Computed values

| Compound | Symmetry | Method | Result |
|---|---|---|---|
| CaScH<sub>5</sub> | C2/c | r²SCAN shifted to the HSE06 gap | n<sub>∞</sub> 2.10; electronic dielectric constant 4.39; RI at 589 nm 2.19; long-wavelength birefringence 0.064; Δn at 589 nm 0.079; photon energy at which the direct absorption coefficient reaches 1 μm⁻¹ 3.72 eV |
| C8H12CdCl2N6O6 | P-1 | r²SCAN+rVV10 shifted to the HSE06 gap | n<sub>∞</sub> 1.73; electronic dielectric constant 2.98; RI at 589 nm 1.76; long-wavelength birefringence 0.299; Δn at 589 nm 0.337; Abbe coefficient 26 |
| Cs<sub>2</sub>CdI<sub>3</sub>Br | Immm | r²SCAN+rVV10 shifted to the HSE06 gap | n<sub>∞</sub> 1.91; electronic dielectric constant 3.65; RI at 589 nm 1.99; long-wavelength birefringence 0.051; Δn at 589 nm 0.071; Abbe coefficient 13 |
| Zn2PbSrF8 | I-4, tetragonal | r²SCAN shifted to the HSE06 gap | n<sub>∞</sub> 1.58; electronic dielectric constant 2.48; RI at 589 nm 1.59; long-wavelength birefringence 0.003; Δn at 589 nm 0.003; Abbe coefficient 54 |
| CaTi<sub>2</sub>O<sub>2</sub>(PO<sub>4</sub>)<sub>2</sub> | Fdd2 | r²SCAN shifted to the HSE06 gap | n<sub>∞</sub> 1.91; electronic dielectric constant 3.65; RI at 589 nm 1.95; long-wavelength birefringence 0.208; Δn at 589 nm 0.236; Abbe coefficient 29 |
| C<sub>12</sub>H<sub>26</sub>S<sub>2</sub> | P-1 | r²SCAN+rVV10 shifted to the HSE06 gap | n<sub>∞</sub> 1.67; electronic dielectric constant 2.79; RI at 589 nm 1.69; long-wavelength birefringence 0.052; Δn at 589 nm 0.055; Abbe coefficient 53 |
| C<sub>11</sub>H<sub>16</sub>O<sub>6</sub> | P2<sub>1</sub> | r²SCAN+rVV10 shifted to the HSE06 gap | n<sub>∞</sub> 1.57; electronic dielectric constant 2.46; RI at 589 nm 1.58; long-wavelength birefringence 0.086; Δn at 589 nm 0.095; Abbe coefficient 55 |
| K<sub>2</sub>CdI<sub>2</sub>Br<sub>2</sub> | Ama2 | r²SCAN+rVV10 shifted to the HSE06 gap | n<sub>∞</sub> 1.83; electronic dielectric constant 3.35; RI at 589 nm 1.88; long-wavelength birefringence 0.061; Δn at 589 nm 0.074; Abbe coefficient 23 |
| NaSrBiO<sub>3</sub> | P2<sub>1</sub>/m | r²SCAN shifted to the HSE06 gap | n<sub>∞</sub> 2.10; electronic dielectric constant 4.41; RI at 589 nm 2.19; long-wavelength birefringence 0.104; Δn at 589 nm 0.119; Abbe coefficient 17 |
| Li2VWO6 | P1 | r²SCAN+U shifted to the HSE06 gap | n<sub>∞</sub> 2.23; electronic dielectric constant 4.97; RI at 589 nm 2.32; long-wavelength birefringence 0.089; Δn at 589 nm 0.118; Abbe coefficient 15 |
| LaSe<sub>2</sub>Br<sub>2</sub> | P-1 | r²SCAN+rVV10 shifted to the HSE06 gap | n<sub>∞</sub> 2.39; electronic dielectric constant 5.69; RI at 589 nm 2.83; long-wavelength birefringence 0.395; Δn at 589 nm 1.100; photon energy at which the direct absorption coefficient reaches 1 μm⁻¹ 1.53 eV |
| FeSn<sub>3</sub>(PO<sub>4</sub>)<sub>6</sub> | R3 | r²SCAN+U shifted to the HSE06 gap | n<sub>∞</sub> 2.30; electronic dielectric constant 5.27; RI at 589 nm 0.86; long-wavelength birefringence 0.365; Δn at 589 nm 0.891; photon energy at which the direct absorption coefficient reaches 1 μm⁻¹ 1.10 eV |
| K<sub>3</sub>EuF<sub>7</sub> | Cm | r²SCAN shifted to the HSE06 gap | n<sub>∞</sub> 1.69; electronic dielectric constant 2.87; RI at 589 nm 1.51; long-wavelength birefringence 0.110; Δn at 589 nm 0.698; photon energy at which the direct absorption coefficient reaches 1 μm⁻¹ 1.22 eV |
| Na2Li3FeO4 | Pnnm | r²SCAN+U shifted to the HSE06 gap | n<sub>∞</sub> 1.71; electronic dielectric constant 2.92; RI at 589 nm 1.74; long-wavelength birefringence 0.021; Δn at 589 nm 0.023; Abbe coefficient 29 |
| C<sub>15</sub>H<sub>18</sub>O<sub>5</sub> | P2<sub>1</sub> | r²SCAN+rVV10 shifted to the HSE06 gap | n<sub>∞</sub> 1.75; electronic dielectric constant 3.08; RI at 589 nm 1.82; long-wavelength birefringence 0.437; Δn at 589 nm 0.552; Abbe coefficient 13 |
| C<sub>10</sub>H<sub>16</sub>N<sub>6</sub>S | P-1 | r²SCAN+rVV10 shifted to the HSE06 gap | n<sub>∞</sub> 1.76; electronic dielectric constant 3.08; RI at 589 nm 1.79; long-wavelength birefringence 0.209; Δn at 589 nm 0.234; Abbe coefficient 27 |